Computed values

| Compound | Space group | Theory | Calculated least direct gap [eV] | Density [g/cm³] |
|---|---|---|---|---|
| Ba2LaPaO6 | Fm-3m | HSE06 hybrid DFT | 4.98 | 6.69 |